Computed values

Calculations on Nb5Ba16N19 (P-1) with DFT-r2SCAN yield an elastic constant (C45) of 5.4 GPa, an elastic constant (C46) of 4.6 GPa and an elastic constant (C56) of -1.4 GPa.